First-principles data

α-cristobalite SiO2(101) with 4.9 single silanols per nm², band of the C-C stretch of CH bonded to two C and Hf (mixed with the bend of CH bonded to two C and Hf; the higher in wavenumber of 2 such; 4 modes per cell) at the reacting site after the step O-Hf(C5H5)2Cl* + H2O → O-Hf(C5H5)2(OH)* + HCl (earlier: HfCp2Cl2 binds at O-H and loses Cl as HCl), 1.6 nm² cell; rev-vdW-DF2 (remark: such values missed their lab check in r2SCAN+rVV10; the product may have lower forms); intensity-weighted centroid of the harmonic frequencies: 1364 1/cm
hydroxylated (-111) face of monoclinic-phase HfO₂ with singly coordinated OH at 2.3 nm⁻² and bridging OH at 2.3 nm⁻², band of the bend of OH bonded to two Hf (the 3rd highest in wavenumber of 4 such; one mode per cell) at the reacting site after the step (O)2HfCl2* + H2O → (O)2HfCl(OH)* + HCl (earlier: HfCl4 binds at O-H and loses Cl as HCl, then the grafted group loses Cl as HCl to another O-H), 1.3 nm² cell; DFT (PBEsol) (remark: such values missed their lab check in r2SCAN+rVV10; the product may have lower forms); harmonic vibrational frequency: 875 1/cm